Computed values

According to scalar-relativistic ωB97M-V, the isolated neutral N–Co diatomic system (lowest electronic state found, unrestricted calculation) (remark: unlike r2SCAN's) has a net number of unpaired spins (1.2 Å apart) of 0.00 and a net number of unpaired spins (1.3 Å apart) of 0.00.
At the scalar-relativistic r²SCAN level, the isolated neutral Ar–Cs diatomic system (lowest electronic state found, unrestricted calculation) shows a net number of unpaired spins (3.5 Å apart) of 1 and a net number of unpaired spins (3.75 Å apart) of 1.
According to scalar-relativistic r²SCAN, the isolated neutral Sn–Hg diatomic system (lowest electronic state found, unrestricted calculation) has a net number of unpaired spins (0.9 Å apart) of 0.00, a net number of unpaired spins (1 Å apart) of 0.00, a net number of unpaired spins (1.1 Å apart) of 0.00, a net number of unpaired spins (1.2 Å apart) of 2, a net number of unpaired spins (1.3 Å apart) of 2 and a net number of unpaired spins (1.4 Å apart) of 2.
According to scalar-relativistic r²SCAN, the isolated neutral Ba–Lu diatomic system (lowest electronic state found, unrestricted calculation) has a net number of unpaired spins (1.1 Å apart) of 1, a net number of unpaired spins (1.2 Å apart) of 1, a net number of unpaired spins (1.3 Å apart) of 5, a net number of unpaired spins (1.4 Å apart) of 5, a net number of unpaired spins (1.5 Å apart) of 5 and a net number of unpaired spins (1.6 Å apart) of 3.
At the scalar-relativistic r²SCAN level, an isolated pair of neutral N and Br atoms (lowest electronic state found, spin-unrestricted) (remark: spin-contaminated, so the true ground state's may differ) shows a net number of unpaired spins (0.3 Å apart) of 2.
At the scalar-relativistic MP2 level, the isolated neutral Mo–La diatomic system (lowest electronic state found, unrestricted calculation) (remark: unlike r2SCAN's) shows a net number of unpaired spins (2 Å apart) of 1.
At the scalar-relativistic PBE0 level, the isolated neutral Mn–Cs diatomic system (lowest electronic state found, unrestricted calculation) (remark: unlike r2SCAN's) shows a net number of unpaired spins (1.5 Å apart) of 2, a net number of unpaired spins (1.6 Å apart) of 2 and a net number of unpaired spins (3.25 Å apart) of 6.
At the scalar-relativistic r²SCAN level, an isolated pair of neutral Co and Cu atoms (lowest electronic state found, spin-unrestricted) shows a net number of unpaired spins (0.6 Å apart) of 2, a net number of unpaired spins (0.7 Å apart) of 2, a net number of unpaired spins (0.9 Å apart) of 4, a net number of unpaired spins (1.2 Å apart) of 0.00, a net number of unpaired spins (1.3 Å apart) of 2 and a net number of unpaired spins (1.4 Å apart) of 2.
According to scalar-relativistic LDA, an isolated pair of neutral Sb and Pb atoms (lowest electronic state found, spin-unrestricted) (remark: unlike r2SCAN's) has a net number of unpaired spins (0.5 Å apart) of 1 and a net number of unpaired spins (0.6 Å apart) of 1.
According to scalar-relativistic LDA, the isolated neutral Te–Cs diatomic system (lowest electronic state found, unrestricted calculation) (remark: unlike r2SCAN's) has a net number of unpaired spins (0.6 Å apart) of 3.
According to scalar-relativistic LDA, the isolated neutral Mg–Y diatomic system (lowest electronic state found, unrestricted calculation) (remark: unlike r2SCAN's) has a net number of unpaired spins (1 Å apart) of 1, a net number of unpaired spins (1.5 Å apart) of 1, a net number of unpaired spins (1.6 Å apart) of 1, a net number of unpaired spins (1.8 Å apart) of 3, a net number of unpaired spins (2 Å apart) of 3 and a net number of unpaired spins (2.2 Å apart) of 3.
At the scalar-relativistic r²SCAN level, the isolated neutral B–Pb diatomic system (lowest electronic state found, unrestricted calculation) shows a net number of unpaired spins (1.8 Å apart) of 3 and a net number of unpaired spins (2 Å apart) of 3.
According to scalar-relativistic r²SCAN, the isolated neutral Nb–In diatomic system (lowest electronic state found, unrestricted calculation) has a net number of unpaired spins (0.35 Å apart) of 4, a net number of unpaired spins (0.5 Å apart) of 6, a net number of unpaired spins (0.6 Å apart) of 2, a net number of unpaired spins (0.7 Å apart) of 2, a net number of unpaired spins (0.8 Å apart) of 2 and a net number of unpaired spins (0.9 Å apart) of 2.
According to scalar-relativistic r²SCAN, the isolated neutral Pd–Sn diatomic system (lowest electronic state found, unrestricted calculation) (remark: spin-contaminated, so the true ground state's may differ) has a net number of unpaired spins (0.6 Å apart) of 0.00.
At the scalar-relativistic r²SCAN level, the isolated neutral Ge–Bi diatomic system (lowest electronic state found, unrestricted calculation) shows a net number of unpaired spins (0.8 Å apart) of 1, a net number of unpaired spins (0.9 Å apart) of 1, a net number of unpaired spins (1 Å apart) of 1, a net number of unpaired spins (1.1 Å apart) of 1, a net number of unpaired spins (1.2 Å apart) of 1 and a net number of unpaired spins (1.3 Å apart) of 1.
At the scalar-relativistic LDA level, the isolated neutral Se–Pb diatomic system (lowest electronic state found, unrestricted calculation) (remark: unlike r2SCAN's) shows a net number of unpaired spins (0.5 Å apart) of 2 and a net number of unpaired spins (0.6 Å apart) of 0.00.
According to scalar-relativistic r²SCAN, the isolated neutral Te–Hg diatomic system (lowest electronic state found, unrestricted calculation) (remark: spin-contaminated, so the true ground state's may differ) has a net number of unpaired spins (0.7 Å apart) of 0.00.
At the scalar-relativistic r²SCAN level, the isolated neutral Ge–I diatomic system (lowest electronic state found, unrestricted calculation) shows a net number of unpaired spins (0.3 Å apart) of 1, a net number of unpaired spins (0.35 Å apart) of 1, a net number of unpaired spins (0.4 Å apart) of 1, a net number of unpaired spins (0.45 Å apart) of 5, a net number of unpaired spins (0.5 Å apart) of 3 and a net number of unpaired spins (0.6 Å apart) of 3.
At the scalar-relativistic CCSD(T) level, the isolated neutral Cs–Pb diatomic system (lowest electronic state found, unrestricted calculation) (remark: unlike r2SCAN's) shows a net number of unpaired spins (0.9 Å apart) of 3 and a net number of unpaired spins (2.6 Å apart) of 1.
According to scalar-relativistic Hartree-Fock, the isolated neutral He–Y diatomic system (lowest electronic state found, unrestricted calculation) (remark: unlike r2SCAN's) has a net number of unpaired spins (0.15 Å apart) of 5, a net number of unpaired spins (0.3 Å apart) of 5, a net number of unpaired spins (0.8 Å apart) of 1 and a net number of unpaired spins (0.9 Å apart) of 1.
According to scalar-relativistic r²SCAN, an isolated pair of neutral Al and Sr atoms (lowest electronic state found, spin-unrestricted) has a net number of unpaired spins (1.8 Å apart) of 1, a net number of unpaired spins (2 Å apart) of 3, a net number of unpaired spins (2.2 Å apart) of 3, a net number of unpaired spins (2.4 Å apart) of 3, a net number of unpaired spins (2.6 Å apart) of 3 and a net number of unpaired spins (2.8 Å apart) of 3.
According to scalar-relativistic LDA, the isolated neutral Li–Mg diatomic system (lowest electronic state found, unrestricted calculation) (remark: unlike r2SCAN's) has a net number of unpaired spins (0.1 Å apart) of 1, a net number of unpaired spins (0.125 Å apart) of 1 and a net number of unpaired spins (0.15 Å apart) of 1.
At the scalar-relativistic ωB97M-V level, the isolated neutral Sc–Mo diatomic system (lowest electronic state found, unrestricted calculation) (remark: unlike r2SCAN's) shows a net number of unpaired spins (0.4 Å apart) of 3.
At the scalar-relativistic PBE0 level, the isolated neutral Mn–Ru diatomic system (lowest electronic state found, unrestricted calculation) (remark: unlike r2SCAN's) shows a net number of unpaired spins (1.3 Å apart) of 1.
According to scalar-relativistic r²SCAN, the isolated neutral K–Ge diatomic system (lowest electronic state found, unrestricted calculation) has a net number of unpaired spins (1.1 Å apart) of 1, a net number of unpaired spins (1.2 Å apart) of 1, a net number of unpaired spins (1.3 Å apart) of 1, a net number of unpaired spins (1.4 Å apart) of 1, a net number of unpaired spins (1.5 Å apart) of 1 and a net number of unpaired spins (1.6 Å apart) of 1.
At the scalar-relativistic r²SCAN level, an isolated pair of neutral Li and Mn atoms (lowest electronic state found, spin-unrestricted) (remark: spin-contaminated, so the true ground state's may differ) shows a net number of unpaired spins (2 Å apart) of 4, a net number of unpaired spins (2.2 Å apart) of 4 and a net number of unpaired spins (2.4 Å apart) of 4.
According to scalar-relativistic CCSD(T), the isolated neutral Ti–Hg diatomic system (lowest electronic state found, unrestricted calculation) (remark: unlike r2SCAN's) has a net number of unpaired spins (2.6 Å apart) of 2.
At the scalar-relativistic r²SCAN level, the isolated neutral Ar–Ag diatomic system (lowest electronic state found, unrestricted calculation) shows a net number of unpaired spins (1.2 Å apart) of 1, a net number of unpaired spins (1.3 Å apart) of 1, a net number of unpaired spins (1.4 Å apart) of 1, a net number of unpaired spins (1.5 Å apart) of 1, a net number of unpaired spins (1.6 Å apart) of 1 and a net number of unpaired spins (1.8 Å apart) of 1.
At the scalar-relativistic CCSD(T) level, an isolated pair of neutral N and Rb atoms (lowest electronic state found, spin-unrestricted) (remark: unlike r2SCAN's) shows a net number of unpaired spins (1.8 Å apart) of 0.00.
At the scalar-relativistic r²SCAN level, the isolated neutral Sb–Bi diatomic system (lowest electronic state found, unrestricted calculation) shows a net number of unpaired spins (1.6 Å apart) of 0.00, a net number of unpaired spins (1.8 Å apart) of 0.00, a net number of unpaired spins (2 Å apart) of 0.00, a net number of unpaired spins (2.2 Å apart) of 0.00 and a net number of unpaired spins (2.4 Å apart) of 0.00.
At the scalar-relativistic r²SCAN level, the isolated neutral B–Ne diatomic system (lowest electronic state found, unrestricted calculation) shows a net number of unpaired spins (0.25 Å apart) of 3, a net number of unpaired spins (0.3 Å apart) of 3, a net number of unpaired spins (0.35 Å apart) of 3, a net number of unpaired spins (0.4 Å apart) of 1, a net number of unpaired spins (0.45 Å apart) of 1 and a net number of unpaired spins (0.5 Å apart) of 1.
According to scalar-relativistic r²SCAN, an isolated pair of neutral Fe and Ta atoms (lowest electronic state found, spin-unrestricted) has a net number of unpaired spins (0.3 Å apart) of 5, a net number of unpaired spins (0.35 Å apart) of 5, a net number of unpaired spins (0.4 Å apart) of 5, a net number of unpaired spins (0.45 Å apart) of 3, a net number of unpaired spins (0.5 Å apart) of 3 and a net number of unpaired spins (0.6 Å apart) of 3.